Calculated properties

With r²SCAN, we obtain for a (001)-oriented Hf$_2$Ti$_2$N$_3$ surface (space group C2/m, no. 12) (15.2-Å-thick slab) a density of states within about 0.2 eV of the Fermi level of 0.507 states/eV per atom.
With MACE-MPA-0 (machine-learned potential), we obtain for a (001)-oriented Co$_4$CuSe$_8$ surface (space group F-43m, no. 216) (14.6-Å-thick slab) a surface energy of 0.43 J/m².
With HSE, we obtain for Sc$_2$Mo$_2$Cr$_7$Co (space group Pm, no. 6) (far configuration) (remark: doubtful: it includes the strain energy of another functional's geometry) an interaction energy of the pair (negative for attraction) of -0.153 eV.
Calculations on Mg$_7$AgSi$_4$ (space group Cm, no. 8) (far configuration) with DFT-LDA yield a density of states within about 0.4 eV of the Fermi level of 0.266 states/eV per atom.
With HSE12s, we obtain for Ti$_{15}$VMo$_8$Co$_8$ (space group F-43m, no. 216) a density of states within about 0.4 eV of the Fermi level of 0.455 states/eV per atom.
Calculations on the point defect S$_{\mathrm{O}}$ in Ba$_2$Mn$_2$As$_2$O (space group C2/m, no. 12) (substitution level 1/4) with r²SCAN yield a lattice constant a of 12.22 Å, a lattice constant b of 4.231 Å, a lattice constant c of 7.602 Å, a mean distance from the doped site to its 2 nearest neighbours of 2.344 Å and a change in volume per atom of 3.246 %.
With HSE, we obtain for MgPd$_4$As$_2$ (space group P1, no. 1) (remark: doubtful: the average over energy may be far from the value at the Fermi level itself, and can even change the other way) a density of states within about 0.4 eV of the Fermi level of 0.299 states/eV per atom.
Calculations on Y$_2$PdGa$_2$ (space group C2/m, no. 12) with GGA-PBEsol yield an elastic Debye temperature of 283.3 K.
Calculations on a (110)-oriented Nb$_5$CrMn$_4$ surface (space group P4/mmm, no. 123) (6.4-Å-thick slab) with HSE yield a work function of 4.46 eV.
Calculations on the (11-20) surface of Mg4Pt2GaSi (space group P-6m2) (6.5 Å film) with r²SCAN yield a surface energy of 1.21 J/m².
With GGA-PBEsol, we obtain for the (001) surface of YFeF6 (space group Fm-3m) (12.3 Å film) an electron affinity of 6.60 eV.
Calculations on the point defect C$_{\mathrm{i}}^{×}$ in Pt$_2$Cu$_3$ (space group C2/m, no. 12) (30 atoms/cell) with HSE yield a density of states within about 0.4 eV of the Fermi level of 0.326 states/eV per atom.
Calculations on NbCr6SnGe5 (space group P-6m2) with MACE-MPA-0 (machine-learned potential) yield a bulk modulus of 149 GPa.
With MACE-MPA-0 (machine-learned potential), we obtain for Sc$_5$IrZn$_4$ (space group P4/mmm, no. 123) a volume of 18.2 Å³ per atom.
Calculations on In$_3$AlGa$_2$As$_3$Sb$_3$ (space group P31m, no. 157) with GAM yield a shear modulus (Hill average) of 25.91 GPa, a Young's modulus (Hill average) of 63.89 GPa, a highest zone-centre vibration of the computed cell of 293.2 cm⁻¹, an energy of mixing from InGaAsSb and InAlAsSb in the P3m1 structure of 0.290 meV/atom, a Poisson's ratio (Hill average) of 0.233 and a Vickers hardness (empirical estimate) of 3.913 GPa.
With GGA-PBEsol, we obtain for a (010)-oriented CoPTe surface (space group P2$_1$/c, no. 14) (14.4-Å-thick slab) a work function of 4.80 eV.